Computed values

Within PBEsol, Pb substituting for Bi (site 2 of 3) in BaSrMg2Bi4 in I4mm (1 in 20) (remark: doubtful: the moment doesn't fit the electron count, so bands are partly filled on this k-mesh) is found to have a net spin magnetic moment per cell of 0.881 Bohr magnetons and a largest single-site spin moment (m_max) of 0.040 Bohr magnetons.
Within LDA, a neutral Si antisite on the Te site (site 2 of 2) in rhombohedral Sc8SiAs3Te4 in R-3m, No. 166 (pure-element reservoirs, 32-atom supercell) (remark: doubtful: it includes the strain energy of another functional's geometry) is found to have a formation energy E_f of 1.94 eV.
SrCa3Zn2 in P4mm was studied in PET-MAD-S 1.6 (machine-learned potential), where its K_0 equals 23 GPa.
Ta3B2 in P4/mbm was studied in PBEsol, where its N(E) within ~0.4 eV of E_F equals 0.289 states/eV per atom.
orthorhombic TaAgS3 in Cmcm, No. 63 was studied in LDA (remark: doubtful: it includes the strain energy of another functional's geometry), where its ΔH_f equals -0.95 eV atom⁻¹.
A Na-for-Ag substitution in tetragonal AgTi2 in I4/mmm, No. 139 (with 20% sodium) was studied in HSE06, where its N(E) within ~0.4 eV of E_F equals 0.509 states/eV per atom.
Within PBEsol+D3(BJ), Se substituting for Ga in spinel ZnGa2O4 in Fd-3m (1 in 8) is found to have a theoretical gap between the highest occupied and lowest unoccupied levels of 0.336 eV.
tetragonal Ru5ZrSc4(110) in P4/mmm, No. 123 (6.8 Å thick film) was studied in r2SCAN, where its N(E) within ~0.2 eV of E_F equals 1.050 states/eV per atom.
Within BLYP, AlB2-type tantalum diboride is found to have a N(E) within ~0.2 eV of E_F of 0.333 states/eV per atom and an average Fermi velocity of 8.788 10⁵ m/s.
cubic Ir3W in Pm-3m, No. 221 was studied in MS2, where its N(E) within ~0.4 eV of E_F equals 0.750 states/eV per atom.
A neutral vacancy on the P sublattice (site 2 of 8) in monoclinic AlGa4In3P8 in Pm, No. 6 (pure-element reservoirs, 32-atom supercell) was studied in TPSS (remark: doubtful: it includes the strain energy of another functional's geometry), where its formation energy E_f equals 3.60 eV.
Within LDA, orthorhombic Al2Ru3Ti in Cmmm, No. 65 is found to have a N(E) within ~0.2 eV of E_F of 0.697 states/eV per atom.
Ir2NiCu2Al5 in Amm2 was studied in r2SCAN+SOC, where its N(E) within ~0.4 eV of E_F equals 0.272 states/eV per atom.
monoclinic VCoO4(001) in C2/m, No. 12 (11.8 Å thick film) was studied in HISS, where its E_vac − E_VBM equals 8.38 eV.
Within r2SCAN, cubic ZnPdRhMg(110) in F-43m, No. 216 (8.6 Å thick film) (remark: doubtful) is found to have a N(E) within ~0.2 eV of E_F of 0.310 states/eV per atom.
tetragonal copper indium telluride in I-42d, No. 122 was studied in BEEF-vdW, where its theoretical gap between the highest occupied and lowest unoccupied levels equals 0.125 eV.
Within MS1, a neutral vacancy on the S sublattice (5-fold site) in cubic ZrBa6S8 in Fm-3m, No. 225 (30-atom host supercell) (remark: doubtful) is found to have a net spin magnetic moment per cell of 0.444 Bohr magnetons and a largest single-site spin moment (m_max) of 0.127 Bohr magnetons.
A Zr-for-Ti substitution in orthorhombic PdTiSi in Pnma, No. 62 (on 1 of 8 sublattice sites) was studied in PBEsol, where its theoretical gap between the highest occupied and lowest unoccupied levels equals 0.000 eV.
Within WC, orthorhombic Au3Pd2La3 in Cmcm, No. 63 is found to have a theoretical band-gap energy of 0.00 eV.
Within LDA, tetragonal Co2Sr3O4Cl2(101) in I4/mmm, No. 139 (3.8 Å thick film) is found to have an E_vac − E_F of 4.83 eV.
Within SOGGA, a Lu-for-Ca substitution in cubic BiAuCa (on 1 of 8 sublattice sites) is found to have a N(E) within ~0.4 eV of E_F of 0.237 states/eV per atom.
A neutral vacancy on the Bi sublattice in tetragonal Bi2Pd4Ba in P42/mnm, No. 136 (pure-element reservoirs, 28-atom supercell) was studied in PET-OMat-S (machine-learned potential), where its formation energy E_f equals 1.25 eV.
Within DD-r2SCANH, Sc substituting for La in La2Zr2O7 in Fd-3m (1 in 8) is found to have a theoretical largest spacing between adjacent energy levels near the Fermi level of 6.439 eV and a theoretical gap between the highest occupied and lowest unoccupied levels of 6.439 eV.
hexagonal HfLaGe3 in P63/mmc, No. 194 was studied in PET-MAD-S 1.6 (machine-learned potential), where its ΔH_f equals -0.72 eV atom⁻¹.